DFT results

Task: estimate the HSE result for MgSnF4 (P-1).
Answer: calculated E_g 4.57 eV

Q: What does r²SCAN+rVV10 give for SrSn3S4 (R3m)?
A: The m_h* along the heaviest direction is 0.36 m0, the separation ΔE between the top valence band and the next lower band at the hole band edge is 0.00 eV, the smallest splitting between the lowest and next conduction bands near the conduction band minimum is 0.11 eV, the minimum VB1–VB2 splitting over states near the VBM is 0.00 eV and the average effective mass of the heavier carrier is 0.65 m0.